Simulation summary

MgInCH [P4/mmm, no. 123]; SevenNet-l3i5 (machine-learned potential); frequency of the lowest Γ-point optical mode (negative values denote imaginary frequencies) -423.9 cm^-1
Y-Hg compound YHg [Pm-3m, no. 221]; WC+SOC; theoretical band gap 0.0 eV
WTe2, sheet, +1.6% uniaxial strain in its plane, at right angles to a shortest lattice vector; PW91; elastic strain energy 2.375 meV/atom; σ_2D (uniaxial, tensile positive) 1.294 N/m
NiCu5 [C2/m], -1.5% biaxial strain in the (001) plane; LDA; D(E) averaged from about 0.2 eV below to about 0.2 eV above E_F 0.394 states/eV per atom; elastic strain energy 5.879 meV/atom; mean in-plane stress σ_∥ (positive = tensile) -6.005 GPa
GeSb2S2Te2 [Cm], at 0.5 GPa; r2SCAN (remark: doubtful: the gap is so narrow that the bands may be crossed or inverted); theoretical band gap 0.1 eV
Ni4Cu3Al7 [P3m1]; PBEsol; atomic volume 13 Å3/atom
Ga2AlN3 (gallium aluminum nitride) [Cm, no. 8]; PBEsol; configurational energy (Imm2 ordering taken as zero) 1.479 meV/atom
InBiCr2O6 (indium bismuth chromium oxide) [R3, no. 146]; HSE06; maximum site-projected spin moment 2.912 Bohr magnetons
Sr-Bi compound Sr5Bi3 [P6_3/mcm, no. 193]; PET-OMat-S (machine-learned potential); atomic volume 39 Å3/atom
BaGeSi3O9 [P-6c2, no. 188]; MACE-MPA-0 (machine-learned potential); frequency of the lowest Γ-point optical mode (negative values denote imaginary frequencies) 64.55 cm^-1
K2NiF4 (potassium nickel fluoride) [I4/mmm, no. 139]; PBEsol+U; total magnetic moment per atom 0.3 Bohr magnetons per atom
VSnS4 (vanadium tin sulfide) [Cmmm, no. 65], at 6 gigapascals; SevenNet-0 (machine-learned potential); atomic volume 20 Å3/atom